We ran r²SCAN on orthorhombic AsNiTa (space group No. 62) and found that its zz component of the Ta electric-field-gradient tensor in its principal axis system is 4.77 ×10²¹ V/m², its quadrupole asymmetry parameter for tantalum is 0.71, its absolute value of eQV_zz/h at the tantalum nucleus is 366 MHz, its highest NQR transition frequency for Ta is 74.2 MHz, its zz component of the Ni electric-field-gradient tensor in its principal axis system is 1.55 ×10²¹ V/m² and its quadrupole asymmetry parameter for nickel is 0.64.
When cubic BaO3Sc (space group No. 221) is calculated with r²SCAN, the zz component of the Ba electric-field-gradient tensor in its principal axis system is 0.00 ×10²¹ V/m², the zz component of the Sc electric-field-gradient tensor in its principal axis system is 0.00 ×10²¹ V/m², the zz component of the O electric-field-gradient tensor in its principal axis system is -4.24 ×10²¹ V/m², the quadrupole asymmetry parameter for oxygen is 0.00, the absolute value of eQV_zz/h at the oxygen nucleus is 2.62 MHz and the highest NQR transition frequency for O is 0.787 MHz.
When Ca2MgZn3 (space group P63/mmc) is calculated with r²SCAN, the zz component of the Ca electric-field-gradient tensor in its principal axis system is 0.87 ×10²¹ V/m², the quadrupole asymmetry parameter for calcium is 0.00, the absolute value of eQV_zz/h at the calcium nucleus is 0.855 MHz, the highest NQR transition frequency for Ca is 0.183 MHz, the zz component of the Mg electric-field-gradient tensor in its principal axis system is -0.14 ×10²¹ V/m² and the quadrupole asymmetry parameter for magnesium is 0.00.
When hexagonal Ag2Nb2O21P6 (space group No. 176) is calculated with r²SCAN, the zz component of the Nb electric-field-gradient tensor in its principal axis system is 1.05 ×10²¹ V/m², the quadrupole asymmetry parameter for niobium is 0.00, the absolute value of eQV_zz/h at the niobium nucleus is 8.13 MHz, the highest NQR transition frequency for Nb is 1.36 MHz, the zz component of the P electric-field-gradient tensor in its principal axis system is -5.35 ×10²¹ V/m² and the quadrupole asymmetry parameter for phosphorus is 0.63.
When rhombohedral AgAu4LaMg2 (space group No. 166) is calculated with r²SCAN, the zz component of the La electric-field-gradient tensor in its principal axis system is -3.84 ×10²¹ V/m², the quadrupole asymmetry parameter for lanthanum is 0.00, the absolute value of eQV_zz/h at the lanthanum nucleus is 19.1 MHz, the highest NQR transition frequency for La is 4.10 MHz, the zz component of the Mg electric-field-gradient tensor in its principal axis system is 1.84 ×10²¹ V/m² and the quadrupole asymmetry parameter for magnesium is 0.00.
When triclinic F6HTiTl (space group No. 1) is calculated with r²SCAN, the zz component of the Tl electric-field-gradient tensor in its principal axis system is -3.16 ×10²¹ V/m², the quadrupole asymmetry parameter for thallium is 0.31, the zz component of the Ti electric-field-gradient tensor in its principal axis system is -5.25 ×10²¹ V/m², the quadrupole asymmetry parameter for titanium is 0.60, the absolute value of eQV_zz/h at the titanium nucleus is 31.3 MHz and the highest NQR transition frequency for Ti is 6.47 MHz.
We ran r2SCAN+U on orthorhombic F6LaTi (space group No. 71) and found that its zz component of the La electric-field-gradient tensor in its principal axis system is -2.84 ×10²¹ V/m², its quadrupole asymmetry parameter for lanthanum is 0.02, its absolute value of eQV_zz/h at the lanthanum nucleus is 14.1 MHz, its highest NQR transition frequency for La is 3.03 MHz, its zz component of the Ti electric-field-gradient tensor in its principal axis system is 9.17 ×10²¹ V/m² and its quadrupole asymmetry parameter for titanium is 0.14.
When monoclinic InRh3Te5 (space group No. 10) is calculated with r²SCAN, the zz component of the In electric-field-gradient tensor in its principal axis system is -10.4 ×10²¹ V/m², the quadrupole asymmetry parameter for indium is 0.51, the absolute value of eQV_zz/h at the indium nucleus is 194 MHz and the highest NQR transition frequency for In is 31.7 MHz.
We ran r²SCAN on trigonal LaNi2ScSi2 (space group No. 164) and found that its zz component of the La electric-field-gradient tensor in its principal axis system is -7.63 ×10²¹ V/m², its quadrupole asymmetry parameter for lanthanum is 0.00, its absolute value of eQV_zz/h at the lanthanum nucleus is 38.0 MHz, its highest NQR transition frequency for La is 8.14 MHz, its zz component of the Sc electric-field-gradient tensor in its principal axis system is 1.71 ×10²¹ V/m² and its quadrupole asymmetry parameter for scandium is 0.00.
When orthorhombic BaN2Si (space group No. 64) is calculated with r²SCAN, the zz component of the Ba electric-field-gradient tensor in its principal axis system is 15.6 ×10²¹ V/m², the quadrupole asymmetry parameter for barium is 0.65, the absolute value of eQV_zz/h at the barium nucleus is 88.9 MHz, the highest NQR transition frequency for Ba is 47.5 MHz, the zz component of the Si electric-field-gradient tensor in its principal axis system is 1.75 ×10²¹ V/m² and the quadrupole asymmetry parameter for silicon is 0.11.
When rhombohedral Nb3O24P6Zr (space group No. 146) is calculated with r²SCAN, the zz component of the Zr electric-field-gradient tensor in its principal axis system is 2.52 ×10²¹ V/m², the quadrupole asymmetry parameter for zirconium is 0.00, the absolute value of eQV_zz/h at the zirconium nucleus is 10.7 MHz and the highest NQR transition frequency for Zr is 3.22 MHz.
When orthorhombic O5Sr2W (space group No. 63) is calculated with r²SCAN, the zz component of the Sr electric-field-gradient tensor in its principal axis system is -6.62 ×10²¹ V/m², the quadrupole asymmetry parameter for strontium is 0.84, the absolute value of eQV_zz/h at the strontium nucleus is 48.8 MHz, the highest NQR transition frequency for Sr is 7.65 MHz, the zz component of the W electric-field-gradient tensor in its principal axis system is 37.9 ×10²¹ V/m² and the quadrupole asymmetry parameter for tungsten is 0.22.